Relaxed structures from a DFT study of these cases:
- a Si dangling bond (backed by two Si and one Ge, a centre of the Pb family) with added O near the interface of SiO2 on Si0.75Ge0.25(001) strained to Si
- a Si dangling bond (backed by two Si and one Ge, a centre of the Pb family) near the interface of SiO2 on Si0.75Ge0.25(001) strained to Si

They can include metastable forms and reference structures, such as a clean host or a free molecule. Learned potentials proposed many of the starting structures, and made any amorphous part.

A periodic cell (Ge20H5O70Si113, net moment 1 μB), relaxed in r2SCAN:
208
Lattice="10.8886 0 0 0 10.8886 0 0.5327 0.1803 30.2467" pbc="T T T"
O 2.817 8.203 0.139
O 8.331 2.718 0.237
Si 4.404 4.131 0.63
Si 1.657 7.111 0.582
Si 3.941 9.323 0.614
Si 1.285 1.289 0.7
Si 7.456 7.389 0.748
Si 9.146 9.117 0.736
Si 7.253 1.577 0.753
Si 9.446 3.788 0.825
Si 2.811 5.426 1.839
Si 5.582 8.211 1.933
Si 2.832 0.048 1.954
Si 5.686 2.784 2.043
Si 8.324 5.535 1.956
Si 0.099 8.215 1.955
Si 8.293 10.861 2.089
Si 0.046 2.614 2.168
Si 4.218 1.413 3.309
Si 1.5 4.079 3.308
Si 4.205 6.785 3.253
Si 1.475 9.566 3.332
Si 7.003 4.163 3.39
Si 9.703 6.817 3.363
Si 6.853 9.56 3.398
Si 9.615 1.289 3.517
Si 2.872 8.183 4.646
Si 2.877 2.766 4.695
Ge 0.139 5.421 4.749
Ge 5.535 5.457 4.74
Si 8.299 8.197 4.699
Ge 5.507 0.033 4.777
Si 8.312 2.769 4.775
Ge 0.132 10.832 4.837
Ge 1.528 1.41 6.149
Si 4.19 4.079 6.144
Ge 1.535 6.843 6.119
Ge 6.948 6.852 6.141
Si 4.155 9.512 6.132
Ge 6.928 1.419 6.166
Si 9.661 4.076 6.174
Si 9.611 9.486 6.18
Si 11.012 2.74 7.549
Si 5.548 2.765 7.544
Si 2.862 5.443 7.522
Si 8.307 5.447 7.525
Si 5.545 8.207 7.52
Si 11.002 8.162 7.523
Si 2.855 10.887 7.533
Si 8.288 10.894 7.534
Si 4.204 1.387 8.885
Si 9.63 1.383 8.9
Si 1.501 4.084 8.893
Si 6.947 4.093 8.895
Si 4.202 6.822 8.879
Si 9.653 6.811 8.892
Si 1.472 9.53 8.874
Si 6.918 9.546 8.894
Si 2.843 8.186 10.229
Si 8.296 8.187 10.234
Si 2.872 2.746 10.257
Si 8.296 2.754 10.286
Ge 10.998 5.421 10.291
Ge 5.57 5.453 10.281
Ge 5.554 10.921 10.299
Ge 10.976 10.871 10.28
Si 4.165 9.519 11.632
Ge 1.516 1.375 11.659
Ge 6.937 1.426 11.748
Si 4.201 4.083 11.671
Si 9.63 4.075 11.71
Ge 1.506 6.836 11.68
Ge 6.975 6.841 11.696
Si 9.585 9.513 11.67
Si 11.042 2.745 13.037
Si 2.92 5.477 13.049
Si 10.919 8.144 13.025
Si 5.567 8.251 13.002
Si 2.815 10.813 13.04
Si 5.503 2.782 13.131
Si 8.3 5.435 13.117
Si 8.296 10.877 13.096
Si 4.144 1.297 14.389
Si 9.723 1.351 14.389
Si 1.529 4.126 14.358
Si 4.283 6.9 14.383
Si 1.391 9.451 14.372
Si 6.908 4.135 14.507
Si 9.623 6.833 14.5
Si 6.869 9.549 14.459
Si 2.808 2.695 15.702
Si 8.339 2.7 15.706
Si 2.808 8.147 15.701
Ge 11.07 5.445 15.813
Si 8.22 8.212 15.844
Si 10.935 10.753 15.759
Ge 5.738 5.758 15.891
Ge 5.509 10.934 15.903
O 4.005 3.32 16.61
O 1.808 2.178 16.889
Si 9.637 4.062 17.031
Si 7.229 1.22 17.123
Si 1.794 6.582 17.13
Si 3.829 9.687 17.112
Si 9.324 9.765 17.114
Si 1.356 0.722 17.428
Si 4.305 4.718 17.353
Ge 6.892 7.195 17.54
O 8.289 10.948 17.635
O 2.937 5.541 17.703
O 2.672 10.689 17.771
H 10.27 3.414 18.205
O 6.696 2.13 18.374
O 1.089 7.304 18.409
O 9.93 9.017 18.456
Si 5.25 8.618 18.622
O 0.43 0.944 18.738
O 5.13 4.34 18.697
Si 6.398 3.476 19.22
O 9.615 6.459 19.21
Si 10.628 7.737 19.181
O 7.712 4.444 19.268
Si 8.047 6.045 19.422
O 5.873 9.895 19.462
O 4.67 7.58 19.762
Si 11.041 1.157 20.312
O 9.445 1.139 20.68
O 0.802 2.566 20.738
O 5.998 3.01 20.698
O 11.067 8.177 20.673
O 7.779 6.379 21.004
Si 5.679 10.397 20.994
O 4.686 0.768 21.148
O 0.816 10.774 21.083
O 3.365 3.003 21.191
Si 4.553 7.667 21.381
Si 4.787 2.338 21.526
O 7.127 10.857 21.509
O 1.643 4.95 21.572
Si 1.855 3.328 21.693
Si 11.009 9.44 21.685
Si 8.665 0.275 21.826
O 3.031 7.288 21.774
O 5.011 9.164 21.822
O 9.441 9.75 21.967
O 5.501 6.61 22.141
Si 7.013 6.125 22.417
Si 2.338 6.043 22.545
O 7.03 4.567 22.884
O 5.216 2.569 23.07
O 0.861 9.099 23.069
O 8.716 1.068 23.227
O 1.561 2.773 23.183
O 3.488 5.226 23.339
O 7.622 7.006 23.632
O 1.313 6.599 23.66
H 1.992 3.175 23.944
Si 6.237 3.543 23.873
Si 0.658 7.971 24.205
O 9.991 7.694 24.424
Si 8.108 1.242 24.707
O 7.229 2.602 24.73
O 5.382 4.438 24.917
Si 3.934 5.143 24.88
Si 8.555 7.227 24.937
O 7.216 10.819 25.109
O 2.78 4.212 25.544
O 4.027 6.615 25.531
O 1.305 8.463 25.587
O 9.356 1.436 25.718
O 8.686 5.822 25.749
O 7.99 8.401 25.91
O 5.464 8.847 25.919
H 2.721 10.536 25.947
Si 6.903 9.586 26.128
O 0.766 2.713 26.361
Si 4.557 7.689 26.625
Si 2.109 9.396 26.639
Si 10.169 2.246 26.848
Si 2.04 3.587 26.834
O 9.356 3.614 27.194
Si 8.958 5.19 27.216
O 3.278 8.443 27.276
O 3.103 2.631 27.584
O 5.272 4.17 27.649
O 6.932 10.225 27.623
O 5.416 6.849 27.725
O 1.625 4.809 27.797
O 1.093 9.961 27.768
O 10.172 6.038 27.909
O 5.362 1.466 27.968
O 10.365 1.206 28.082
O 7.599 5.35 28.071
Si 4.557 2.837 28.252
Si 6.014 5.461 28.319
Si 6.156 0.255 28.707
Si 0.574 5.552 28.77
Si 11.029 10.783 28.785
O 9.915 9.772 29.403
O 1.373 6.759 29.494
O 5.116 10.203 29.521
H 7.704 7.338 29.559
O 7.222 0.956 29.692
O 4.417 3.135 29.84
O 10.918 4.477 29.838
O 5.743 5.397 29.924
H 2.339 2.432 29.973
O 0.974 0.357 30.085

A periodic cell (Ge20H5O70Si113, net moment 1 μB), relaxed in r2SCAN:
208
Lattice="10.8886 0 0 0 10.8886 0 0.5327 0.1803 30.2467" pbc="T T T"
O 2.813 8.206 0.138
O 8.33 2.716 0.238
Si 4.398 4.127 0.63
Si 1.653 7.112 0.58
Si 3.94 9.326 0.61
Si 1.278 1.297 0.703
Si 7.45 7.389 0.749
Si 9.142 9.113 0.734
Si 7.251 1.573 0.75
Si 9.441 3.79 0.826
Si 2.805 5.426 1.837
Si 5.577 8.213 1.933
Si 2.827 0.051 1.951
Si 5.682 2.78 2.041
Si 8.317 5.535 1.956
Si 0.093 8.213 1.955
Si 8.289 10.859 2.086
Si 0.043 2.622 2.173
Si 4.197 6.787 3.25
Si 4.211 1.415 3.312
Si 1.495 4.085 3.314
Si 1.468 9.567 3.328
Si 6.994 4.162 3.387
Si 9.695 6.818 3.365
Si 6.846 9.563 3.399
Si 9.607 1.29 3.511
Si 2.862 8.185 4.644
Si 2.871 2.77 4.702
Ge 5.526 5.457 4.734
Si 8.29 8.198 4.702
Ge 5.5 0.034 4.78
Si 8.303 2.768 4.771
Ge 0.131 5.425 4.754
Ge 0.12 10.831 4.83
Ge 1.513 1.405 6.143
Si 4.182 4.091 6.149
Ge 1.526 6.85 6.123
Ge 6.935 6.851 6.137
Si 4.143 9.514 6.132
Ge 6.919 1.424 6.168
Si 9.649 4.074 6.172
Si 9.602 9.491 6.183
Si 11.004 2.738 7.544
Si 5.537 2.77 7.546
Si 8.29 5.442 7.519
Si 2.857 5.46 7.533
Si 5.531 8.205 7.518
Si 10.993 8.167 7.528
Si 2.832 10.882 7.531
Si 8.281 10.9 7.537
Si 4.171 1.395 8.869
Si 9.628 1.386 8.905
Si 1.496 4.083 8.883
Si 6.934 4.097 8.902
Si 4.191 6.844 8.904
Si 9.638 6.806 8.879
Si 1.464 9.523 8.894
Si 6.9 9.548 8.883
Si 8.277 8.18 10.214
Si 2.857 2.753 10.263
Si 8.294 2.76 10.288
Ge 10.989 5.416 10.268
Ge 5.55 5.452 10.292
Si 2.836 8.202 10.283
Ge 5.511 10.92 10.264
Ge 10.976 10.879 10.293
Si 9.57 9.497 11.642
Ge 1.512 1.389 11.683
Ge 6.887 1.423 11.69
Si 4.181 4.085 11.691
Si 9.643 4.082 11.708
Ge 1.499 6.787 11.687
Ge 6.957 6.848 11.692
Si 4.147 9.583 11.682
Si 10.916 8.126 12.987
Si 5.538 8.252 12.997
Si 8.202 10.84 13.007
Si 11.021 2.735 13.061
Si 5.521 2.794 13.121
Si 2.874 5.416 13.112
Si 8.316 5.452 13.095
Si 2.838 10.92 13.135
Si 9.585 1.322 14.267
Si 1.379 9.452 14.311
Si 4.243 6.906 14.369
Si 6.849 9.538 14.449
Si 4.192 1.44 14.534
Si 1.522 4.021 14.486
Si 6.934 4.143 14.47
Si 9.636 6.835 14.482
Si 10.867 10.79 15.593
Si 8.315 2.678 15.694
Si 2.775 8.181 15.695
Ge 11.061 5.451 15.821
Ge 5.744 5.751 15.822
Si 8.261 8.238 15.816
Ge 5.529 10.92 15.931
Si 3.052 2.941 15.983
O 1.07 0.928 16.266
Si 9.645 4.023 17.007
Si 4.196 4.626 17.093
Si 1.793 6.599 17.123
Si 3.858 9.651 17.139
Si 9.399 9.786 17.116
Si 7.261 1.178 17.152
O 2.614 2.352 17.505
Ge 6.909 7.18 17.491
Si 1.772 0.989 17.711
O 2.994 5.611 17.652
O 8.344 10.933 17.657
O 2.76 10.61 17.944
H 10.306 3.346 18.153
O 5.05 4.067 18.368
O 1.103 7.262 18.44
O 9.984 9.008 18.446
O 6.767 2.03 18.455
Si 5.291 8.571 18.609
O 0.6 1.034 18.815
Si 6.333 3.44 19.117
O 7.608 4.461 19.168
O 9.599 6.449 19.197
Si 10.635 7.711 19.187
Si 8.022 6.037 19.377
O 5.913 9.863 19.431
O 4.731 7.543 19.77
Si 11.053 1.167 20.368
O 9.442 1.096 20.636
O 5.866 3.151 20.621
O 11.062 8.154 20.683
O 0.715 2.587 20.875
Si 5.678 10.415 20.94
O 4.704 0.807 21.029
O 7.75 6.346 20.963
O 0.805 10.762 21.116
O 3.287 2.966 21.239
Si 4.57 7.686 21.382
Si 4.752 2.362 21.478
O 7.112 10.873 21.495
O 1.627 4.97 21.613
Si 10.99 9.418 21.692
Si 8.658 0.254 21.799
Si 1.808 3.349 21.779
O 3.048 7.291 21.764
O 4.976 9.21 21.781
O 9.415 9.719 21.944
O 5.526 6.673 22.19
Si 7.026 6.124 22.403
Si 2.361 6.06 22.56
O 7.018 4.566 22.867
O 5.242 2.543 23.011
O 0.833 9.092 23.082
O 8.741 1.046 23.201
O 1.534 2.836 23.284
O 3.517 5.229 23.334
O 7.696 6.988 23.599
O 1.371 6.622 23.7
Si 6.239 3.52 23.841
H 1.982 3.25 24.029
Si 0.683 7.979 24.237
O 10.032 7.66 24.494
Si 8.129 1.227 24.681
O 7.241 2.58 24.689
O 5.377 4.383 24.906
Si 3.952 5.13 24.879
Si 8.573 7.205 24.942
O 7.24 10.805 25.094
O 2.777 4.224 25.543
O 4.066 6.596 25.538
O 1.342 8.51 25.595
O 9.373 1.435 25.693
O 8.661 5.797 25.755
O 7.989 8.383 25.899
O 5.471 8.845 25.914
H 2.779 10.558 26.014
Si 6.915 9.579 26.118
O 0.774 2.714 26.368
Si 4.582 7.68 26.63
Si 2.148 9.408 26.672
Si 10.176 2.235 26.838
Si 2.048 3.587 26.837
O 9.355 3.594 27.194
Si 8.96 5.171 27.22
O 3.301 8.424 27.29
O 3.118 2.628 27.571
O 6.939 10.223 27.612
O 5.283 4.172 27.65
O 5.451 6.85 27.729
O 1.641 4.801 27.813
O 1.126 9.956 27.804
O 10.184 6.023 27.889
O 5.373 1.466 27.964
O 10.367 1.184 28.064
O 7.616 5.331 28.097
Si 4.568 2.837 28.248
Si 6.029 5.457 28.329
Si 6.163 0.25 28.7
Si 0.578 5.549 28.769
Si 11.031 10.776 28.792
O 9.915 9.761 29.4
O 1.368 6.762 29.492
O 5.12 10.199 29.514
H 7.697 7.34 29.56
O 7.229 0.949 29.687
O 4.417 3.132 29.835
O 10.911 4.48 29.838
O 5.741 5.395 29.93
H 2.331 2.427 29.963
O 0.945 0.37 30.105

A periodic cell (Ge20H5O70Si113, charge -1), relaxed in r2SCAN:
208
Lattice="10.8886 0 0 0 10.8886 0 0.5327 0.1803 30.2467" pbc="T T T"
O 2.825 8.202 0.134
O 8.339 2.716 0.233
Si 4.412 4.13 0.625
Si 1.665 7.109 0.582
Si 3.949 9.322 0.613
Si 1.291 1.293 0.699
Si 7.464 7.389 0.748
Si 9.154 9.118 0.737
Si 7.259 1.574 0.751
Si 9.452 3.787 0.827
Si 2.821 5.425 1.838
Si 5.59 8.211 1.934
Si 2.837 0.047 1.952
Si 5.694 2.785 2.04
Si 8.332 5.534 1.956
Si 0.108 8.215 1.955
Si 8.3 10.862 2.089
Si 0.053 2.614 2.17
Si 4.224 1.413 3.308
Si 1.509 4.079 3.309
Si 4.214 6.784 3.255
Si 1.483 9.565 3.334
Si 7.01 4.162 3.391
Si 9.711 6.817 3.364
Si 6.86 9.56 3.4
Si 9.622 1.288 3.519
Si 2.88 8.183 4.649
Si 2.886 2.766 4.698
Ge 5.544 5.456 4.743
Si 8.307 8.197 4.703
Ge 5.515 0.035 4.779
Si 8.319 2.77 4.778
Ge 0.148 5.422 4.751
Ge 0.14 10.832 4.84
Si 4.198 4.078 6.149
Ge 1.543 6.845 6.124
Ge 6.958 6.852 6.145
Si 4.164 9.514 6.136
Ge 1.536 1.41 6.154
Ge 6.936 1.421 6.17
Si 9.669 4.077 6.176
Si 9.619 9.487 6.185
Si 2.871 5.444 7.528
Si 8.317 5.447 7.53
Si 5.554 8.208 7.525
Si 11.011 8.163 7.53
Si 2.864 10.888 7.54
Si 8.297 10.896 7.539
Si 11.019 2.742 7.553
Si 5.558 2.766 7.551
Si 4.214 1.387 8.893
Si 9.639 1.386 8.906
Si 1.508 4.086 8.899
Si 6.959 4.094 8.902
Si 4.213 6.822 8.884
Si 9.662 6.812 8.901
Si 1.481 9.53 8.882
Si 6.928 9.547 8.9
Si 2.854 8.184 10.237
Si 8.306 8.19 10.242
Si 2.88 2.749 10.262
Si 8.308 2.756 10.298
Ge 11.007 5.421 10.302
Ge 5.583 5.455 10.288
Ge 5.567 10.922 10.308
Ge 10.985 10.875 10.287
Si 4.177 9.519 11.639
Ge 1.524 1.38 11.666
Si 4.209 4.087 11.674
Si 9.641 4.077 11.728
Ge 1.518 6.837 11.691
Ge 6.988 6.843 11.707
Si 9.591 9.521 11.678
Ge 6.949 1.426 11.762
Si 10.924 8.149 13.026
Si 5.58 8.253 13.014
Si 2.828 10.818 13.043
Si 11.056 2.743 13.052
Si 5.513 2.79 13.134
Si 8.312 5.442 13.135
Si 2.93 5.473 13.061
Si 8.313 10.885 13.119
Si 4.162 1.296 14.392
Si 9.723 1.371 14.419
Si 1.537 4.131 14.374
Si 4.295 6.901 14.394
Si 1.404 9.452 14.372
Si 6.929 4.12 14.517
Si 9.66 6.828 14.511
Si 6.883 9.548 14.478
Si 2.824 2.697 15.699
Si 8.415 2.78 15.75
Si 2.811 8.143 15.704
Ge 11.031 5.381 15.837
Si 10.944 10.755 15.755
Ge 5.762 5.754 15.894
Si 8.239 8.196 15.852
Ge 5.531 10.947 15.918
O 4.024 3.321 16.602
O 1.833 2.173 16.889
Si 7.269 1.264 17.107
Si 1.774 6.559 17.104
Si 3.835 9.689 17.114
Si 9.332 9.768 17.113
Si 9.363 4.367 17.161
Si 1.362 0.725 17.426
Si 4.315 4.721 17.35
Ge 6.931 7.162 17.557
O 8.305 10.963 17.625
O 2.942 5.54 17.688
O 2.672 10.685 17.779
H 10.172 3.525 18.11
O 6.705 2.137 18.376
O 1.095 7.307 18.389
O 9.939 9.025 18.461
Si 5.265 8.613 18.611
O 0.437 0.954 18.74
O 5.129 4.339 18.702
Si 10.658 7.757 19.191
Si 6.37 3.452 19.257
O 9.66 6.493 19.337
Si 8.098 5.988 19.399
O 7.66 4.402 19.49
O 5.853 9.894 19.483
O 4.67 7.572 19.752
Si 11.001 1.191 20.296
O 9.402 1.135 20.65
O 0.713 2.616 20.737
O 5.895 2.919 20.692
O 11.158 8.244 20.657
O 7.774 6.424 20.983
Si 5.66 10.367 21.019
O 0.797 10.849 21.12
O 4.621 0.696 21.229
O 3.28 2.933 21.243
Si 4.563 7.633 21.367
O 7.099 10.861 21.536
Si 4.711 2.277 21.556
O 1.628 4.966 21.554
Si 1.779 3.341 21.7
Si 11.02 9.483 21.678
Si 8.649 0.265 21.805
O 3.033 7.287 21.77
O 5.044 9.11 21.848
O 9.435 9.744 21.933
O 5.481 6.549 22.127
Si 7.013 6.102 22.369
Si 2.323 6.052 22.53
O 7.027 4.536 22.838
O 5.169 2.559 23.089
O 0.846 9.14 23.083
O 8.732 1.047 23.218
O 1.436 2.834 23.2
O 3.453 5.218 23.338
O 1.296 6.62 23.639
O 7.597 6.966 23.623
Si 6.226 3.536 23.839
H 1.921 3.205 23.943
Si 0.636 7.986 24.188
O 9.967 7.706 24.396
Si 8.11 1.239 24.686
O 7.221 2.593 24.699
O 5.391 4.451 24.89
Si 3.936 5.141 24.864
Si 8.538 7.215 24.908
O 7.22 10.817 25.105
O 4.027 6.614 25.518
O 2.796 4.209 25.553
O 1.272 8.451 25.589
O 9.35 1.446 25.708
O 8.703 5.821 25.739
O 7.969 8.383 25.893
O 5.452 8.857 25.922
H 2.706 10.518 25.922
Si 6.9 9.582 26.117
O 0.771 2.712 26.362
Si 4.55 7.688 26.614
Si 2.093 9.384 26.624
Si 10.168 2.249 26.838
Si 2.047 3.583 26.834
O 9.361 3.617 27.192
Si 8.964 5.194 27.207
O 3.263 8.434 27.263
O 3.106 2.624 27.588
O 5.277 4.165 27.64
O 6.939 10.218 27.616
O 5.408 6.846 27.716
O 1.63 4.804 27.799
O 1.093 9.964 27.761
O 10.176 6.037 27.91
O 5.369 1.461 27.963
O 10.359 1.204 28.071
O 7.6 5.357 28.055
Si 4.565 2.832 28.247
Si 6.014 5.461 28.307
Si 6.166 0.249 28.702
Si 0.579 5.55 28.77
Si 11.03 10.787 28.778
O 9.921 9.775 29.403
O 1.379 6.757 29.493
O 5.125 10.198 29.517
H 7.712 7.339 29.559
O 7.231 0.954 29.686
O 4.431 3.131 29.835
O 10.924 4.475 29.838
O 5.748 5.395 29.912
H 2.349 2.439 29.979
O 0.98 0.369 30.072

A periodic cell (Ge20H5O70Si113, charge -1), relaxed in r2SCAN:
208
Lattice="10.8886 0 0 0 10.8886 0 0.5327 0.1803 30.2467" pbc="T T T"
O 2.815 8.202 0.133
O 8.33 2.716 0.231
Si 4.401 4.129 0.633
Si 1.655 7.109 0.582
Si 3.939 9.322 0.612
Si 1.283 1.292 0.701
Si 7.454 7.39 0.745
Si 9.145 9.118 0.732
Si 7.25 1.577 0.753
Si 9.444 3.787 0.822
Si 2.807 5.424 1.839
Si 5.579 8.21 1.931
Si 2.829 0.046 1.952
Si 5.684 2.783 2.044
Si 8.321 5.534 1.952
Si 0.096 8.214 1.953
Si 8.29 10.86 2.086
Si 0.042 2.614 2.168
Si 4.214 1.41 3.309
Si 1.495 4.077 3.31
Si 4.202 6.784 3.252
Si 1.47 9.565 3.332
Si 6.999 4.164 3.389
Si 9.698 6.816 3.362
Si 6.848 9.559 3.397
Si 9.61 1.287 3.516
Si 2.866 8.18 4.646
Si 2.872 2.762 4.696
Ge 5.531 5.456 4.741
Si 8.292 8.195 4.699
Ge 5.502 0.03 4.778
Si 8.305 2.767 4.774
Ge 0.133 5.42 4.75
Ge 0.126 10.831 4.837
Si 4.183 4.076 6.143
Ge 1.529 6.842 6.121
Ge 6.943 6.852 6.145
Si 4.149 9.508 6.134
Ge 1.523 1.406 6.153
Ge 6.922 1.418 6.167
Si 9.653 4.073 6.175
Si 9.604 9.485 6.18
Si 11.006 2.74 7.549
Si 5.539 2.763 7.544
Si 2.855 5.439 7.524
Si 8.299 5.443 7.528
Si 5.537 8.205 7.526
Si 10.994 8.16 7.525
Si 2.846 10.878 7.537
Si 8.282 10.892 7.535
Si 4.191 1.385 8.882
Si 9.626 1.382 8.899
Si 1.49 4.086 8.897
Si 6.934 4.093 8.896
Si 4.194 6.816 8.883
Si 9.647 6.808 8.895
Si 1.462 9.521 8.883
Si 6.91 9.549 8.899
Si 2.831 8.169 10.239
Si 8.287 8.181 10.234
Si 2.86 2.741 10.255
Si 8.293 2.758 10.279
Ge 5.558 5.448 10.291
Ge 10.993 5.426 10.302
Ge 5.544 10.928 10.3
Ge 10.965 10.867 10.285
Si 4.158 9.513 11.622
Ge 1.504 1.374 11.663
Ge 6.938 1.434 11.742
Si 4.192 4.066 11.674
Si 9.616 4.08 11.712
Ge 1.508 6.82 11.715
Ge 6.971 6.837 11.701
Si 9.579 9.496 11.672
Si 11.012 2.737 13.034
Si 10.91 8.14 13.046
Si 5.555 8.248 12.997
Si 2.809 10.803 13.03
Si 5.523 2.797 13.133
Si 2.898 5.415 13.083
Si 8.293 5.442 13.132
Si 8.285 10.87 13.08
Si 4.165 1.283 14.347
Si 9.664 1.375 14.381
Si 1.462 4.087 14.407
Si 4.271 6.887 14.365
Si 1.371 9.477 14.383
Si 6.906 4.16 14.545
Si 9.629 6.819 14.529
Si 6.848 9.563 14.454
Si 2.857 2.668 15.676
Si 8.382 2.776 15.745
Si 2.771 8.113 15.664
Si 8.266 8.276 15.811
Si 10.976 10.878 15.764
Ge 10.964 5.337 15.883
Ge 5.786 5.856 15.899
Ge 5.487 10.94 15.919
O 4.087 3.521 16.303
Si 10.203 3.405 17.025
Si 7.248 1.253 17.093
O 2.276 2.039 17.068
Si 1.738 6.539 17.078
Si 3.804 9.614 17.098
Si 9.37 9.831 17.092
Si 4.309 4.781 17.28
Si 1.445 0.714 17.462
Ge 6.949 7.284 17.526
O 8.29 10.968 17.626
O 2.914 5.535 17.661
O 2.592 10.476 17.833
H 9.684 3.919 18.326
O 6.7 2.131 18.372
O 1.085 7.298 18.373
O 9.951 9.051 18.433
O 5.035 4.255 18.632
Si 5.267 8.619 18.602
O 0.517 0.94 18.774
Si 10.636 7.756 19.143
Si 6.354 3.489 19.173
O 7.607 4.522 19.224
O 9.607 6.494 19.196
Si 8.037 6.088 19.392
O 5.845 9.918 19.445
O 4.72 7.57 19.761
Si 11.058 1.165 20.322
O 11.089 8.197 20.64
O 9.453 1.128 20.66
O 5.972 3.049 20.672
O 0.776 2.584 20.777
O 7.792 6.406 20.993
Si 5.673 10.412 20.975
O 4.687 0.786 21.15
O 0.819 10.795 21.129
O 3.349 3.006 21.212
Si 4.577 7.676 21.371
Si 4.786 2.358 21.51
O 7.126 10.861 21.492
O 1.645 4.965 21.581
Si 1.844 3.342 21.709
Si 11.01 9.439 21.669
Si 8.669 0.265 21.798
O 3.053 7.293 21.768
O 5.013 9.18 21.813
O 9.436 9.736 21.948
O 5.519 6.632 22.161
Si 7.035 6.142 22.401
Si 2.359 6.053 22.541
O 7.051 4.584 22.877
O 5.231 2.587 23.055
O 0.849 9.088 23.062
O 8.725 1.052 23.209
O 1.553 2.81 23.21
O 3.507 5.229 23.335
O 7.653 7.015 23.624
O 1.347 6.605 23.672
Si 6.255 3.555 23.854
H 2.012 3.211 23.955
Si 0.676 7.972 24.206
O 10.019 7.675 24.465
Si 8.12 1.242 24.685
O 7.247 2.605 24.708
O 5.403 4.441 24.913
Si 3.954 5.145 24.874
Si 8.566 7.226 24.939
O 7.225 10.825 25.107
O 2.8 4.217 25.545
O 4.042 6.614 25.533
O 1.335 8.485 25.577
O 9.368 1.438 25.698
O 8.671 5.819 25.754
O 8 8.405 25.908
O 5.475 8.849 25.917
H 2.75 10.551 25.974
Si 6.913 9.591 26.123
O 0.774 2.719 26.354
Si 4.572 7.689 26.625
Si 2.13 9.403 26.644
Si 10.177 2.245 26.833
Si 2.049 3.591 26.828
O 9.361 3.608 27.186
Si 8.958 5.184 27.216
O 3.294 8.443 27.28
O 3.104 2.631 27.582
O 5.273 4.17 27.648
O 6.936 10.227 27.62
O 5.433 6.849 27.723
O 1.629 4.811 27.793
O 1.104 9.957 27.77
O 10.174 6.033 27.903
O 5.361 1.465 27.964
O 10.371 1.199 28.064
O 7.604 5.335 28.08
Si 4.559 2.837 28.251
Si 6.018 5.457 28.322
Si 6.156 0.253 28.705
Si 0.576 5.549 28.768
Si 11.033 10.781 28.779
O 9.917 9.773 29.397
O 1.371 6.757 29.491
O 5.115 10.2 29.515
H 7.701 7.341 29.555
O 7.22 0.958 29.688
O 4.419 3.133 29.838
O 10.916 4.471 29.831
O 5.74 5.396 29.924
H 2.337 2.434 29.974
O 0.972 0.365 30.079
